compound, system, method, remark, initial-state Ga 1s binding-energy shift (relative to its element's mean in the defect-free film) [eV], initial-state Ga 1s binding-energy shift (relative to the same atom without the defect) [eV]
amorphous InGaZnO4 (cooled at 3 K/ps), "Ga atom (bonded to 4 O; 2.86 Å from the defect) at interstitial H (charge -1; as a hydroxyl; nearest metals Ga at 2.3 Å, Ga at 2.5 Å, In at 2.7 Å, In at 2.9 Å and Ga at 2.9 Å)", r²SCAN, "not checked against measurements; a learned potential made the glass; it may ionize in a larger cell; metals trap two of the electrons, and in HSE06 such forms are almost never as stable as charge +1; includes a lasting rearrangement of the glass; without the cell's charged background, about 0.2 eV higher per unit of positive charge; with the core hole its sign may differ", 0.57, 0.00
amorphous oxide with a metal composition of In:Ga:Zn = 2:1:1, "Ga atom (bonded to 4 O; to 5 O without the defect; 3.39 Å from the defect) at interstitial H (charge -1; as H on metal; nearest metals Zn at 1.6 Å, In at 2.1 Å, Ga at 2.7 Å, Zn at 2.8 Å and In at 3.2 Å)", r²SCAN, "not checked against measurements; a learned potential made the glass; usually not the lowest form at this charge; without the cell's charged background, about 0.2 eV higher per unit of positive charge; with the core hole its sign may differ", 0.24, -0.08
amorphous Ga2O3 (a-Ga2O3), "Ga atom (bonded to 4 O; 3.40 Å from the defect) at an O vacancy holding one H (charge +1; as H on metal; the missing O was bonded to 3 Ga; nearest metals Ga at 1.9 Å, Ga at 2.2 Å, Ga at 2.3 Å, Ga at 3.3 Å and Ga at 3.7 Å)", r²SCAN, "not checked against measurements; a learned potential made the glass; without the cell's charged background, about 0.2 eV higher per unit of positive charge; with the core hole its sign may differ", 0.22, -0.02
amorphous oxide with a metal composition of In:Ga:Zn = 1:2:1, "Ga atom (bonded to 4 O; 3.93 Å from the defect) at an O vacancy (charge +2; the missing O was bonded to 3 In; nearest metals In at 2.3 Å, In at 2.5 Å, In at 2.7 Å, Ga at 3.3 Å and Ga at 3.9 Å)", r²SCAN, "not checked against measurements; a learned potential made the glass; without the cell's charged background, about 0.2 eV higher per unit of positive charge; with the core hole its sign may differ", 0.30, 0.26